Within r²SCAN, Hf₃Cu₂Zn₄ in No. 12 is found to have a unscreened plasma energy of free electrons of 4.56 eV, a least unscreened plasma energy over polarisations of 3.85 eV, a lowest plasmon of 15.84 eV, a plasmonic quality −ε1/ε2 at 633 nm of 0.30, a sunlight absorbed by an opaque piece of 43 % and a daylight through a 10 nm film of 33 %.
Within r²SCAN, YPd₄In₂Al in No. 166 is found to have a field gradient Vzz (Y) of -2.83 ×10²¹ V/m², a field gradient's asymmetry (Y) of 0.00, a field gradient Vzz (In) of 6.20 ×10²¹ V/m², a field gradient's asymmetry (In) of 0.00, a quadrupole coupling size (In) of 116 MHz and a highest NQR line (In) of 19.3 MHz.
Within r²SCAN + SOC, Mg₃Sn(CO₃)₄ in No. 155 is found to have a valence spin splitting of 1 meV and a conduction spin splitting of 290 meV.
Within r²SCAN+U, Ca3Ti2Si4O14 in C2/c is found to have an electron effective mass of 5.40 m_e.